Simulation summary

crystal & space group & case & functional & result \\
\hline
NbZrHfN$_{3}$ & Imm2 & +1.5% equibiaxial strain in (100) & revPBE & volume 12.0 Å³ per atom \\
VNiPd & P4/nmm & - & r²SCAN & density of states within about 0.2 eV of the Fermi level 0.847 states/eV per atom; spin polarisation near the Fermi level 58.60 %; largest spin moment on one atom 1.427 μB \\
Ge$_{5}$S$_{2}$SeTe$_{2}$ & I4mm & - & PBE & density 5.173 g/cm³; mean distance to the nearest neighbour 2.614 Å; lattice constant a 4.068 Å; lattice constant c 29.55 Å; mean distance from the Ge site to its first shell of neighbours 2.867 Å \\
ordered Cd$_{0.5}$Zn$_{0.5}$Te & P3m1 & - & PBEsol+D3 & hole mass (harmonic mean over directions) 0.213 m_e \\
cubic perovskite calcium titanium trioxide & - & under an applied pressure of 6 GPa & LAK & mean electron mass 0.61 electron masses \\
AsSbSe$_{3}$ & Pnma & - & PBE+D3(BJ) & density 5.783 g/cm³; mean distance to the nearest neighbour 2.574 Å; lattice constant a 12.15 Å; lattice constant b 3.845 Å; lattice constant c 10.66 Å; mean distance from the As site to its 6 nearest neighbours 2.762 Å \\
Sr2Zr2O3S3 & Pmmm & - & PBE & lattice constant a 4.744 Å; lattice constant b 5.140 Å; lattice constant c 8.147 Å; density 4.195 g/cm³; mean distance to the nearest neighbour 2.419 Å \\
Bi2FeAlO6 & P4/mmm & at 1.5 GPa & PBEsol & change in volume -0.749 % \\
SnGaAlO$_{5}$ & P2/m & - & PBE & mean electron mass 0.28 electron masses \\
Hg$_{2}$ZnCdTe$_{4}$ & P-42m & uniaxial strain ε = +3% along [001] & LDA & energy relative to the unstrained cell 2.583 meV/atom; uniaxial stress, positive in tension 0.910 GPa \\
CoPtSi2 & Pmm2 & - & PBEsol & calculated band gap 0.00 eV \\
Ir$_{2}$RuTiSi$_{8}$ & P2/m & under an applied pressure of 4 GPa & vdW-DF-cx & calculated band gap 0.00 eV \\
MnCa$_{2}$Si$_{2}$O$_{7}$ & P-42$_{1}$m & - & PBE+U & energy of formation -3.19 eV per atom \\
ordered HgS$_{0.5}$Se$_{0.5}$ & P6$_{3}$mc & - & Stillinger-Weber (force field) & shear modulus (Hill average) 21.31 GPa; Young's modulus (Hill average) 57.10 GPa; elastic constant C11 89.69 GPa; elastic constant C12 46.79 GPa; elastic constant C13 42.07 GPa; elastic constant C33 93.52 GPa \\
CaCuO2 & Cmcm & - & PBE & density 4.336 g/cm³; mean distance to the nearest neighbour 2.012 Å; lattice constant a 3.375 Å; lattice constant b 15.80 Å; lattice constant c 3.897 Å; mean distance from the Ca site to its 7 nearest neighbours 2.502 Å \\
LiNbO3-type zinc tin trioxide & - & - & r²SCAN & energy of formation -1.77 eV per atom \\